Calculated properties

- corundum (Al2O3), Be substitutional on Al (Be_Al), charge +2, spin 3/2, about C3 symmetry, nucleus: Al with 6 O at 1.85 to 1.97 Å, 3.41 Å from the atom with the most spin, mean of 3 alike: HSE06 hybrid DFT (remark: the isotropic part lacks core polarization) isotropic component of the aluminum-27 hyperfine interaction -1.63 MHz, ²⁷Al anisotropic hyperfine constant b (A∥ = a + 2b) 0.21 MHz
- added Be atom in a-Ta4N5, largest interstitial voids as initial sites, relaxed, arithmetic mean over sites: RPBE on r2SCAN geometries (remark: the same calculation in r2SCAN missed its lab check; a learned potential made the glass; single hops understate the barrier to diffusion) lowest single-hop migration barrier 1.03 eV